Simulation summary

Calculations on Sn$_{2}$GeSeS$_{2}$ (Cm) with PET-MAD-S 1.6 (machine-learned potential) (remark: doubtful: it relaxed to a cell whose proportions differ from the given one's by over 8%) yield a heat of formation of -0.34 eV atom⁻¹.
Calculations on NOCl (P21/c) (at 6 GPa) with rVV10 yield a lattice parameter a of 5.673 Å, a lattice constant b of 5.310 Å, a unit-cell parameter c of 7.294 Å, a density of 2.437 g/cm³, a ⟨d$_{NN}$⟩ of 1.524 Å and a min. N–1NN distance of 1.125 Å.
Calculations on Pt5Au (P4/mmm) with HSE06 yield an electronic density of states near the Fermi level (within about 0.2 eV) of 0.972 states/eV per atom.
Calculations on Ba$_{2}$CuAu (P6$_{3}$/mmc) (-1.5% uniaxial strain parallel to [1$\bar{1}$00]) with HSE06 yield a calculated electronic band gap of 0.00 eV.
With SOGGA, we obtain for Li$_{2}$HgPbTe$_{4}$ (I$\bar{4}$2m) a calculated electronic band gap of 0.00 eV.
With PET-MAD-S 1.6 (machine-learned potential), we obtain for MgZn$_{2}$C$_{3}$N$_{6}$ (C2/m) a transverse acoustic velocity v$_{T}$ in polycrystalline form of 3.334 km/s and a Debye temperature derived from elastic moduli of 506.6 K.
Calculations on Co$_{7}$Al (Fm$\bar{3}$m) with optB88-vdW yield a mean atomic volume of 11.0 Å3/atom.
Calculations on Hf4CuGa (I422) (on the lattice of Ta4CuGa) with PBEsol (remark: without LO-TO splitting) yield a top zone-centre optical mode of 283 cm-1.
With r2SCAN, we obtain for Be4Se3O (P-43m) a directionally averaged hole effective mass (harmonic mean) of 0.473 m_0.
With r²SCAN+D3(BJ), we obtain for LaSbS$_{2}$F$_{2}$ (Pmn2$_{1}$) a directionally averaged hole effective mass (harmonic mean) of 1.259 m_0.
With MACE-MPA-0 (machine-learned potential), we obtain for BaPdSiGe2 (I4mm) a mean atomic volume of 21.7 Å3/atom.
With RPA@r²SCAN, we obtain for KAlO2 (P63/mmc) a heat of formation of -2.69 eV atom⁻¹. In the lab, KAlO2 (Pbca) shows a formation enthalpy of -1141 kJ/mol, or -2.956 eV/atom (298 K).
Calculations on C3S2 (Cmce) (at 0.5 GPa) with HSE06+D3 yield a wavenumber of the lowest-lying optical phonon at the Brillouin zone centre (negative if imaginary) of 23.33 cm-1.
With HSE06, we obtain for ordered Hg$_{0.25}$Zn$_{0.75}$Se$_{0.25}$Te$_{0.75}$ (R3m) (at a pressure of 3 GPa) a mean atomic volume of 27.4 Å3/atom.
With HSE06, we obtain for CrB$_{4}$ (Immm) ((001) in-plane biaxial strain of -1.6%) (remark: without LO-TO splitting) a top zone-centre optical mode of 1020 cm-1.
Calculations on ordered In$_{0.5}$Ga$_{0.5}$Sb$_{0.5}$As$_{0.5}$ (P4/nmm) with r2SCAN (remark: doubtful: the cell and its end members may not have kept one structure) yield an enthalpy of mixing ΔH$_{mix}$ from the P4/nmm end members InGaSb$_{2}$ and InGaAs$_{2}$ of -0.684 meV atom⁻¹.
With r²SCAN+SOC, we obtain for K$_{2}$MoF$_{5}$ (P4/mmm) (remark: not the ground state; doubtful) a directionally averaged hole effective mass (harmonic mean) of 2.708 m_0.
Calculations on ordered Hg$_{0.25}$Zn$_{0.75}$Te (Pmm2) with PBEsol yield a m$_{e}$* of 0.05 m_0.
Calculations on TiSi$_{2}$C$_{3}$ (Imm2) with r2SCAN (remark: without LO-TO splitting) yield a top zone-centre optical mode of 800 cm-1.
Calculations on La5LiS8 (I-4) with r2SCAN yield a mean atomic volume of 23.7 Å3/atom.
Calculations on Cs2MgPbSe4 (I-42m) (lattice parameters set to Cs2MgPbTe4 values) with PBEsol yield a calculated electronic band gap of 1.05 eV.
With PBEsol, we obtain for Hf3NbCN3 (P3m1) a wavenumber of the lowest-lying optical phonon at the Brillouin zone centre (negative if imaginary) of 89.26 cm-1, an e-ph resistivity at 300 K (I ∥ ab) of 56.57 uOhm cm, a ρ$_{c}$ (phonon-limited, 300 K) of 23.85 uOhm cm, a total EPC strength λ of 0.352 and a 300 K electron mean free path of 6.669 nm.
With LDA, we obtain for Sn2Sb2Te5 (P-3m1) a wavenumber of the lowest-lying optical phonon at the Brillouin zone centre (negative if imaginary) of 32.09 cm-1.
With PBEsol, we obtain for ordered Mg$_{0.25}$Zn$_{1.75}$Ge (P$\bar{4}$3m) (remark: doubtful: the cell and its end members may not have kept one structure) an enthalpy of mixing ΔH$_{mix}$ from the Fm$\bar{3}$m end members Mg$_{2}$Ge and Zn$_{2}$Ge of 1.845 meV atom⁻¹.